With r2SCAN+U, we obtain for monoclinic Zn<sub>4</sub>FeAlO<sub>7</sub> (No. 10) a largest atomic magnetic moment of 3.75 μ_B, a volume magnetization μ<sub>0M</sub> of 0.00 T and a ferromagnetic stabilization energy relative to the lowest competing magnetic order of -90 meV per magnetic atom.
Calculations on Tl2YSb4O12Cl (P-31c) with HSE06 yield a theoretical E<sub>gap</sub> of 2.24 eV.
With r2SCAN, we obtain for Ba7Nb2O12 (P2/c) a V/N of 18.1 Å3/atom.
Calculations on the (110) facet of L12 ScAl<sub>3</sub> with r2SCAN yield a work function φ of 4.00 eV.